Calculated properties

optB88-vdW//r2SCAN+rVV10 run on amorphous MoO3 with 4.1 OH per nm² (a model of molybdenum's native oxide), reaction Ru(cymene)(chd) → C16H21Ru* + H* (by C-H scission; Ru(cymene)(chd) = (1,3-cyclohexadiene)(p-cymene)ruthenium), 1.46 nm² cell (remark: not checked against measurements; its electronic state is in doubt; one patch of a glass that a learned potential made) finished: ΔE_r for forming the adsorbed products from the non-interacting reactants, with the surface annealed = -1.70 eV
optB88-vdW//r2SCAN+rVV10 run on distorted bare cubic TaN(100) surface, reaction MoCl5 → MoCl4* + Cl* at a full inhibitor layer of butylphosphonic acid (bound by BuPO3H2 → PC4H10O3* + ½ H2; 5.2 per nm²), less one molecule per cell,, 1.54 nm² cell (remark: not checked against measurements; its electronic state is in doubt; the ideal slab's distortion is peculiar to this cell; the reference layer relaxed to a lower form) finished: reaction energy from the separated reactants to the adsorbed products = -2.18 eV
r2SCAN+rVV10 run on bare Cu(111), reaction C4H7O2* → C3H7* + CO2 at a full inhibitor layer of butanoic acid (bound by nPrCOOH → C4H7O2* + ½ H2; 6.1 per nm²), 1.48 nm² cell (remark: this method missed its lab check on layers' densities and losses; the gaseous product is hardly bound there) finished: reaction energy excluding product desorption = 2.32 eV
r2SCAN+rVV10 run on OH/H-terminated Si(100)-(2×1) (one of each per dimer, all OH on the same side of the dimer row), reaction O-H* + Hf(MeCp)2Me(OMe) → O-Hf(MeCp)2(OMe)* + CH4 (Hf(MeCp)2Me(OMe) = methoxo(methyl)bis(methylcyclopentadienyl)hafnium), 1.18 nm² cell (remark: not checked against measurements) finished: reaction energy from the separated reactants to the adsorbed products = -2.79 eV, reaction energy from the separated reactants to the separated products = -2.62 eV, gaseous product desorption energy = 0.17 eV